First-principles data

(O2)_i in amorphous In–Ga–Zn–O (In:Ga:Zn = 2:1:2), at the edge of a void, where it stays an S = 1 O2 molecule at net charge 0, neither O attached to a metal atom by r²SCAN (remark: a learned potential made the glass; not checked against measurements, and a related check on crystals missed; one site in one model) → E_c − ε(2-/1-) 0.76 eV
regular As-As bond with added H and F near the interface of Al2O3 on As-terminated In0.5Ga0.5As(001), distance from interface 1 1.2 Å, within In0.5Ga0.5As, upper (001) face ending in As and adjoining Al2O3 by HSE (remark: one site in one model; one charge is only metastable; the defect moves or rebonds away from this site; includes a wider rearrangement of the stack; this method missed its lab check) → defect transition level (+2/+1) above E_V of In0.5Ga0.5As -0.29 eV
amorphous oxide with a metal composition of In:Ga:Zn = 2:1:1, Zn atom (bonded to 6 O; 2.72 Å from the defect) at interstitial H (charge +1; as a hydroxyl; nearest metals Zn at 2.5 Å, In at 2.6 Å, Zn at 2.7 Å, Ga at 2.9 Å and Zn at 2.9 Å) by LAK on r²SCAN geometries (remark: such values missed their lab check; a learned potential made the glass; includes a lasting rearrangement of the glass) → ⁶⁷Zn NMR quadrupolar coupling parameter C_Q -10.6 MHz
Ga-Zn-O in the amorphous phase (Ga:Zn at. ratio 5:1), O atom (bonded to 2 Ga and 1 Zn; to 3 Ga and 1 Zn without the defect; 2.38 Å from the defect) at an O vacancy (charge +2; the missing O was bonded to 3 Ga; nearest metals Ga at 2.2 Å, Ga at 2.4 Å, Ga at 2.5 Å, Ga at 2.5 Å and Ga at 2.8 Å) by LAK on r²SCAN geometries (remark: such values missed their lab check; a learned potential made the glass; includes a lasting rearrangement of the glass; the sign means little, as η is near 1) → ¹⁷O NMR quadrupolar coupling parameter C_Q -4.64 MHz
amorphous oxide with a metal composition of In:Ga:Zn = 3:2:1, O atom (bonded to 3 In; to 4 In without the defect; 3.14 Å from the defect) at interstitial H (charge -1; as a hydroxyl; nearest metals Ga at 2.5 Å, Ga at 2.6 Å, Ga at 2.6 Å, In at 2.8 Å and In at 2.8 Å) by LAK on r²SCAN geometries (remark: such values missed their lab check; a learned potential made the glass; it may ionize in a larger cell; metals trap two of the electrons, and in HSE06 such forms are almost never as stable as charge +1; includes a lasting rearrangement of the glass) → ¹⁷O NMR quadrupolar coupling parameter C_Q 3.35 MHz
Si(100)-(2×1):H with one H per dimer atom, etch step (*Si)2(*SiH)Si• + PF5(g) → (*Si)2(*SiH)SiF + PF4(g) (the dangling bond taking F from PF5), simulation cell of 1.18 nm² by HSE06-D3(BJ)//r²SCAN+rVV10 (remark: its k-points omit Γ, so the gap may be too wide; other bonds change too) → calculated band gap of the thin slab at the transition state, including surface states 0.74 eV
β-Si3N4(0001) with 6.0 OH and 6.0 NH per nm², etch step (*N)SiF3 + HF(g) → *NH + SiF4(g) (HF breaking the last Si-N back bond, with a neighbouring group of the surface as the proton's relay; once the site has reacted with 2 HF), 1.50 nm² cell by HSE06-D3(BJ)//r²SCAN+rVV10 (remark: r2SCAN+rVV10 missed its lab check on barriers; a lower path may exist; the surface is metastable, as it has a lower form) → activation energy E_a with respect to the adsorbed reactant state 2.10 eV, TS energy relative to isolated reactants 1.52 eV, backward barrier from the surface-bound products 2.38 eV
ZrSiO4 (I41/amd), B on Si's site by r²SCAN → r_min(B–O), charge state q = 0 1.46 Å, magnitude of the B displacement from its lattice site for defect charge 0 0.15 Å
extra Pb atom in organosilicate glass (SiCOH) with CH2 as a quarter of its bridges, Fermi level at the middle of the band gap by r²SCAN+rVV10 on r²SCAN geometries (remark: not checked against measurements; the glass is a bond-switching model; no lower charge was tried) → minimum-energy charge state q 0.00 e
O-vacancy defect in a-In-Ga-Zn-O of metal composition In:Ga:Zn = 1:1:2 (atomic), avg. over sites by HSE06 + transition-state theory with r²SCAN prefactors (remark: a learned potential made the glass; not checked against measurements; leaves out hops that are too fast for the theory, which lowers the mean) → lg(k/s⁻¹) of lowest-barrier vacancy hopping at 400 °C in charge state +2 8.0
bare cubic TaN(100), distorted, Si atom (bonded to H and 3 N, and to N of the surface) of intact adsorbed SiH(NMe2)3, coverage 0.65 per nm² by PBEsol ΔSCF on r²SCAN+rVV10 geometries (remark: not checked against measurements; the thin slab distorts; the surface is metastable, as it has a lower form; the slab is probably too thin, so it may be 0.4 eV off) → core-level Si 2p3/2 binding-energy shift (relative to Si bonded to H and 3 N in gaseous SiH(NMe2)3, after adding the adsorbate-free surface's work function) -0.84 eV
MgO (Fm-3m), Ni on Mg's site, in its lowest form at each charge by r²SCAN (remark: the supercell may bias an open shell's anisotropy; not checked against measurements) → dE_f/dε for biaxial strain in the (001) plane, tension positive, q = 0 10 meV/%, strain coefficient of the formation energy for uniaxial stress along [110], tension positive, charge state q = 0 5 meV/%
Ti substituting for Sc at the coincidence interface of Al3Sc(111) with two sheets of graphene, one solute atom per 0.87 nm², matched at 3:16 surface cells, rotated by 30°, graphene strained by 1.8% and 1.8% by RPBE+D4 (remark: not checked against measurements; an idealized interface, with no sites tried inside the graphene) → minimum segregation energy over all sites, relative to a substitutional site in bulk Al3Sc (negative if bound) -0.16 eV
amorphous oxide with a metal composition of In:Ga:Zn = 10:1:1, O atom (bonded to 3 In; 2.85 Å from the defect) at an O vacancy with one H 2.1 Å away (charge -1; as H on metal; the missing O was bonded to 3 In and 1 Zn; the metals nearest to the vacant site are In at 1.6 Å, In at 1.8 Å, Zn at 2.4 Å, In at 2.8 Å and In at 3.5 Å) by HSE06 on r²SCAN geometries (remark: such values missed their lab check; a learned potential made the glass; it may ionize in a larger cell; metals trap two of the electrons, and in HSE06 such forms are almost never as stable as charge +1) → ¹⁷O NMR quadrupolar coupling parameter C_Q 2.95 MHz
cubic Ag (Fm-3m), substitutional Ni on the Ag site at the 1/2⟨110⟩ edge dislocation, dislocation with b = 1/2⟨110⟩ lying along ⟨112⟩ in the (111) slip plane, defect–image distance 9.9 Å along the line by r²SCAN on PBEsol geometries (remark: this method missed its lab check) → defect–dislocation interaction energy, with attraction counted as positive 0.16 eV
ALD surface step BH3* + F* → BH2* + HF* on Ru(0001) with 11.8 nm⁻² of preadsorbed F, in-plane cell area 1.02 nm² by harmonic transition-state theory on optB88-vdW//rev-vdW-DF2 (remark: the same calculation in rev-vdW-DF2 missed its lab check on clean surfaces' barriers; only an estimate, as no saddle converged) → log10 of the forward rate constant in s⁻¹ at 200 °C, per site at unit coverages -1.9, log10 of the forward rate constant in s⁻¹ at 300 °C, per site at unit coverages 0.7, log10 of the forward rate constant in s⁻¹ at 400 °C, per site at unit coverages 2.6